Simulation summary

Crystal	Space group	Case	Theory	Remark	Result
P2WO8	C2/m	substitutional As on the P site (site 1 of 2), As doping level: 25%	DD-r2SCANH	-	calculated width of the largest electronic gap close to EF 5.109 eV; calculated HOMO-LUMO gap 5.109 eV
Te2O3F2	P-1	substitutional P on the O site (site 3 of 3), 1 out of 12	r2SCAN+D4	-	net spin magnetic moment per cell 1 Bohr magnetons; maximum site-projected spin moment 0.555 Bohr magnetons
B6Sb	R-3m	-	GGA-PBEsol	-	directionally averaged hole effective mass (harmonic mean) 0.518 m₀
Y2RuCo intermetallic	P4/mmm	substitutional Rh on the Co site, 1 out of 8	MACE-MPA-0 (machine-learned potential)	-	ΔE_sub -1.57 eV
Sr2Pd3Au3Ga2 intermetallic	C2/m	-	GGA-PBEsol	doubtful: two programs disagree under PBEsol	real refractive index (589 nm) 1.898; real refractive index (193 nm) 1.316
Hf3RhCu2 intermetallic	-	(110) thin film, ~9 Å thick ({110} of the parent cubic lattice), outermost Cu replaced by Au	rev-vdW-DF2	-	work function 4.35 eV
In2SbSe	P4/mmm	substitutional Bi on the In site (next to 2 Sb and 4 Se), 1 out of 16	r2SCAN+SOC	-	density of electronic states g(E) within roughly 0.4 eV on either side of the Fermi level 0.311 states/eV per atom
gold indium tin antimonide AuIn2Sn2Sb	R-3m	(10-10) surface plane, 9.2 Å thick layer	HSE	doubtful: it includes the strain energy of another functional's geometry	γ_surf 0.33 J/m2
ZrFe4SiGe	Cmmm	-	r²SCAN	-	net magnetization 1.36 μ_B/atom
titanium nitride (TiN)	-	substitutional La on the Ti site, 1 out of 27	M06-SX	-	density of electronic states g(E) within roughly 0.4 eV on either side of the Fermi level 0.255 states/eV per atom
Ag2HgSiS2Se2	Fmm2	-	r²SCAN	-	unit-cell parameter a 8.021 Å; b-axis lattice constant 8.212 Å; unit cell dimension c 11.72 Å
Sc5Pd4Au intermetallic	P4/mmm	(101) surface plane, 12.8 Å thick layer	vdW-DF2	-	work function 4.12 eV